DFT results

Q: What does r2SCAN with HSE06 band edges give for an Al-on-Si substitution (Al<sub>Si</sub>) in walstromite (BaCa<sub>2</sub>Si<sub>3</sub>O<sub>9</sub>) (site 2i at 0.38 0.4 0.78) (remark: further charges may be stable)?
A: The emission width at 300 K (electron capture at charge 0) is 0.73 eV.

Q: What does DFT-HSE06 give for a F-on-O substitution (F<sub>O</sub>) in O25 Ta9 V1 in I-4 (site 8g at 0.18 0.78 0.01) (remark: further charges may be stable)?
A: The transition level above valence band (+1/0) is 3.10 eV and the transition level below conduction band (+1/0) is 0.95 eV.

Task: estimate the PBE0 result for the Sc–Sc complex (Sc<sub>Hf</sub>–Sc<sub>Hf</sub>) in HfZrO<sub>4</sub> (HZO) in Pc (an ordered alloy).
Answer: transition level above valence band (0/-2) 1.72 eV

Task: estimate the DFT-HSE06 result for the Cl–Cl complex (Cl<sub>O</sub>–Cl<sub>O</sub>) in wurtzite zinc oxide.
Answer: binding energy (positive if they attract) (Fermi level at the valence band's top) -0.49 eV, binding energy (positive if they attract) (Fermi level at mid-gap) -0.49 eV, binding energy (positive if they attract) (Fermi level at the conduction band's bottom) -0.49 eV and binding energy (positive if they attract) (between neutral defects) -0.49 eV

Task: estimate the r2SCAN with HSE06 band edges result for a S-on-O substitution (S<sub>O</sub>) in monoclinic yttrium oxide (site 2a at 0 0 0) (remark: further charges may be stable).
Answer: emission width at 300 K (electron capture at charge +1) 0.46 eV

Task: estimate the r2SCAN with HSE06 band edges result for a Ca-on-Cs substitution (Ca<sub>Cs</sub>) in CsNO<sub>2</sub> (cesium nitrite) in P3<sub>1</sub>21.
Answer: transition level above valence band (+1/0) 2.98 eV, transition level below conduction band (+1/0) 1.32 eV, transition level above valence band (0/-1) 4.06 eV and transition level below conduction band (0/-1) 0.23 eV

Q: What does DFT-r2SCAN give for Y1 Zn12 (100) in I4/mmm (Zn-terminated, with Zn and 4 Zn beneath and, on the other side, YZn<sub>4</sub>-terminated, with Zn beneath)?
A: The mean surface energy is 1.16 J/m² and the mean tensile surface stress averaged over directions is 2.0 N/m.

Task: estimate the DFT-r2SCAN result for Ru migration by the interstitial mechanism in Y3Al5O12 in Ia-3d (garnet, charge +4, unpaired electrons: 2) (remark: In r2SCAN a form with the displaced host atom further from the guest, or the host further rearranged, lies up to 0.2 eV below the lowest compact form).
Answer: migration barrier (in all three dimensions) 1.58 eV

Task: estimate the r2SCAN with HSE06 band edges result for an I-on-Se substitution (I<sub>Se</sub>) in pyrite-type MgSe<sub>2</sub> in Pa-3 (in the growth that favours it most).
Answer: formation energy with Fermi level in mid gap 2.08 eV

Task: estimate the r2SCAN with HSE06 band edges result for an As-on-Ge substitution (As<sub>Ge</sub>) in BaGe<sub>4</sub>O<sub>9</sub> (barium tetragermanate) in P321 (site 2d at 1/3 2/3 0.1, in the growth that favours it most).
Answer: formation energy with Fermi level at valence band top (charge +1) -2.87 eV and formation energy with Fermi level at valence band top (charge -1) 6.44 eV

Task: estimate the DFT-r2SCAN result for Mo1 O7 Te1 Zn2 (001) in P2<sub>1</sub> (ZnO-terminated, with O beneath and, on the other side, Te-terminated, with O beneath).
Answer: mean surface energy 0.60 J/m², filled surface states above valence top 0.29 eV, empty surface states below conduction bottom 0.31 eV and mean tensile surface stress averaged over directions -0.7 N/m

Task: estimate the r2SCAN+rVV10 result for FePS3 in C2/m.
Answer: computed layer band gap 0.62 eV and computed layer least direct gap 0.63 eV

Q: What does DFT-r2SCAN give for Ga5 Rh3 (001) in P-1 (RhGa-terminated, with RhGa beneath and, on the other side, Ga-terminated, with Rh beneath)?
A: The mean surface energy is 1.45 J/m² and the mean tensile surface stress averaged over directions is 2.0 N/m.

Q: What does DFT-r2SCAN give for Al12 Ca1 O27 Si4 (10-10) in P-3 (O-terminated, with AlO, O and O beneath, from the bulk band edges)?
A: The electron affinity is 1.7 eV.

Q: What does DFT-r2SCAN give for the (010) surface of α-PdBi2 in C2/m (ending in PdBi2 over PdBi2)?
A: The surface energy is 0.7 J/m2.

Task: estimate the r2SCAN with HSE06 band edges result for Zn on In's site in ZnInAlO4 in Cmcm (in the growth that favours it most) (remark: further charges may be stable).
Answer: formation energy with Fermi level at valence band top (charge 0) 1.59 eV and formation energy with Fermi level at valence band top (charge -1) 2.74 eV

Task: estimate the DFT-HSE06 result for a H interstitial defect (H<sub>i</sub>) in BiB<sub>3</sub>O<sub>6</sub> (bismuth triborate) in Pca2<sub>1</sub>.
Answer: transition level above valence band (+1/-1) 4.25 eV and transition level below conduction band (+1/-1) 1.13 eV

Q: What does DFT-r2SCAN give for a dilute Ca impurity in CuAu-I-type platinum manganese (remark: it replaces Mn)?
A: The heat of solution at saturation is 1.46 eV and the change of volume is 10.0 Å³ per solute atom.

Task: estimate the DFT-r2SCAN result for Ba2 In6 Mg1 (10-10) in P-3m1 (In-terminated, with Ba beneath).
Answer: work function 2.9 eV

Task: estimate the r2SCAN+rVV10 with HSE06 band edges result for Se on the Al site (Se<sub>Al</sub>) in Al2 Mg1 Se4 in R-3m (remark: further charges may be stable).
Answer: unpaired electrons (charge +1) 0.00, unpaired electrons (charge 0) 1, unpaired electrons (charge -1) 0.00 and unpaired electrons (charge -3) 0.00

Task: estimate the DD-RSH-CAM result for a Te vacancy defect (v<sub>Te</sub>) in Cd1 Hg1 Te2 in Cm (site 2a at 0.44 0 0.81) (remark: further charges may be stable).
Answer: transition level above valence band (+2/0) 0.64 eV and transition level below conduction band (+2/0) 0.33 eV

Task: estimate the DFT-r2SCAN result for a dilute Si impurity in Fe6 Ga6 Mn1 in Immm (remark: it replaces Ga).
Answer: heat of solution at saturation 0.19 eV, change of volume -2.4 Å³ per solute atom and solute moment -0.1 μB

Q: What does DFT-r2SCAN give for the N–F complex (N<sub>O</sub>–F<sub>O</sub>) in theta-alumina?
A: The binding energy (positive if they attract) (F_O(+1) + N_O(+1) → F_O–N_O(+2)) is -0.48 eV, the binding energy (positive if they attract) (F_O(+1) + N_O(0) → F_O–N_O(+1)) is 0.07 eV, the binding energy (positive if they attract) (F_O(+1) + N_O(-1) → F_O–N_O(0)) is 0.88 eV and the binding energy (positive if they attract) (F_O(-1) + N_O(-1) → F_O–N_O(-2)) is 0.11 eV.

Q: What does r2SCAN+rVV10 give for LiI·H2O in Pmma?
A: The layer thickness between outermost nuclei is 3.84 Å, the layer spacing in the crystal is 5.59 Å and the shortest contact between layers is 2.64 Å.